Computed values

Formula; System; Functional; Remark; Result
bare Ru(0001); "surface Ru atom (bonded to H and 9 Ru, and to C of the adsorbate; level with the adsorbate-free surface's top heavy atom; one of 2 alike) beside intact adsorbed Pt(MeCp)Me3, coverage 0.99 per nm²"; r2SCAN+rVV10; "partly dissociated, with a bond stretched by over 18%; at best metastable, as a reacted form is lower"; "length of the Ru–H bond 1.97 angstrom; smallest bond length d(Ru–Ru) 2.59 angstrom; Ru-Ru bond length (max) 2.77 angstrom; length of the Ru-C bond to the adsorbed species 2.44 angstrom"
bare RuAl(110); "surface Ru atom (bonded to H, 6 Al and 4 Ru, and to C of the adsorbate; 0.1 Å above the adsorbate-free surface's top heavy atom) beside intact adsorbed CoCp2, coverage 1.00 per nm²"; r2SCAN+rVV10; "partly dissociated, with a bond stretched by over 18%; may be in another magnetic state; at best metastable, as a reacted form is lower"; "length of the Ru–H bond 1.79 angstrom; shortest Ru–Al bond 2.58 angstrom; d_max(Ru–Al) 2.66 angstrom; smallest bond length d(Ru–Ru) 2.95 angstrom; Ru-Ru bond length (max) 3.03 angstrom; length of the Ru-C bond to the adsorbed species 2.13 angstrom"